{"compound": "orthorhombic K2S3", "space_group": "Cmc2_1, no. 36", "system": "uniaxially strained by +0.8% along [100]", "method": "GGA-PBEsol", "lowest zone-center optical phonon frequency (negative if imaginary) [cm^-1]": 62.18, "mean clamped-ion dielectric constant": 4.358, "directionally averaged long-wavelength refractive index": 2.088}
{"compound": "trigonal HfZr2S2Se4", "space_group": "P3m1, no. 156", "method": "DFT-LDA", "remark": "doubtful: the gap is so narrow that the bands may be inverted", "orientationally averaged effective hole mass (harmonic average) [mₑ]": 0.244}
{"compound": "monoclinic Ni13Co2", "space_group": "C2/m, no. 12", "method": "GGA-PBEsol", "formation energy [eV atom⁻¹]": -0.01}
{"compound": "monoclinic WTi2VO8", "space_group": "P2/m, no. 10", "method": "CHGNet 0.3.0 (machine-learned potential)", "lowest zone-center optical phonon frequency (negative if imaginary) [cm^-1]": -26.88}
{"compound": "C7H7NO2Te4", "space_group": "P21/c", "method": "r2SCAN+D3(BJ)", "crystallographic density Dx [g/cc]": 3.534, "avg. NN distance rNN [Å]": 1.323, "a-axis lattice constant [Å]": 6.807, "lattice parameter b [Å]": 4.248, "lattice constant c [Å]": 42.09, "angle between the a and c axes of the conventional cell [°]": 90.79}
{"compound": "Na2TiN2", "space_group": "P-3m1", "method": "r²SCAN", "crystallographic density Dx [g/cc]": 2.702, "avg. NN distance rNN [Å]": 2.190, "a-axis lattice constant [Å]": 3.118, "lattice constant c [Å]": 8.893, "average nearest-neighbor distance at the 3-coordinate Na site [Å]": 2.334}
{"compound": "Ag2CdSnTeS2Se", "space_group": "Cm", "system": "+2.4% uniaxial strain along [010]", "method": "HSE", "a-axis lattice constant [Å]": 8.638, "lattice parameter b [Å]": 8.506, "lattice constant c [Å]": 7.436, "crystallographic density Dx [g/cc]": 5.327, "avg. NN distance rNN [Å]": 2.546, "shortest center-to-vertex distance in the S coordination polyhedron [Å]": 2.445}
{"compound": "Nb3Co2PdSi3", "space_group": "P3m1", "method": "r²SCAN", "crystallographic density Dx [g/cc]": 6.834, "avg. NN distance rNN [Å]": 2.453, "a-axis lattice constant [Å]": 3.916, "lattice constant c [Å]": 10.75, "average nearest-neighbor distance at the 8-coordinate Pd site [Å]": 2.572}
{"compound": "tetragonal RhCuAl2", "space_group": "P4/mmm, no. 123", "method": "WC", "C13 [GPa]": 140.5, "C33 [GPa]": 200.8, "C44 [GPa]": 113.9, "Voigt-Reuss-Hill Poisson ratio ν_VRH": 0.305, "polycrystalline longitudinal sound velocity [km/s]": 6.142, "polycrystalline shear wave velocity [km/s]": 3.251}
{"compound": "tetragonal Cs2SCl4Br2", "space_group": "I4/mmm, no. 139", "method": "SCAN", "orientationally averaged effective hole mass (harmonic average) [mₑ]": 2.070}
{"compound": "rhombohedral LaFeO3", "space_group": "R-3c, no. 167", "system": "parallel spin alignment", "method": "SCAN+rVV10", "total magnetic moment per atom [μB/atom]": 0.83, "expt.": "LaFeO3 (orthorhombic perovskite, Pnma): saturation moment per atom 0.0088 μB (single crystal, in a saturating field, weak ferromagnetic moment of canted antiferromagnet, bulk)"}
{"compound": "rhombohedral Ga3AlAs3Sb", "space_group": "R3m, no. 160", "system": "(0001) plane strained biaxially by +1.2%", "method": "HSE", "strain perpendicular to the (0001) plane [%]": -0.523}
{"compound": "tetragonal Ta4Fe2NiPtSn4", "space_group": "I-4, no. 82", "method": "r²SCAN", "Debye temperature (elastic) [K]": 337.8}
{"compound": "NbCo2", "space_group": "P63/mmc", "system": "-1.6% biaxial strain in the (0001) plane", "method": "HISS", "remark": "doubtful: the run may have ended in a false, metastable or unconverged electronic or spin state", "D(E) averaged from about 0.4 eV below to about 0.4 eV above EF [states/eV per atom]": 0.383, "DOS spin polarization near EF [%]": 13.88, "maximum local spin moment [μ_B]": 2.033}
{"compound": "monoclinic Cu2ZnGeS2Te2", "space_group": "C2, no. 5", "system": "(001) plane strained biaxially by -1.2%", "method": "SevenNet-l3i5+D3(BJ) (machine-learned potential)", "V/N [Å³/atom]": 22.0}
{"compound": "cubic UNi2Sn", "method": "rSCAN", "calculated band-gap energy [eV]": 0.00}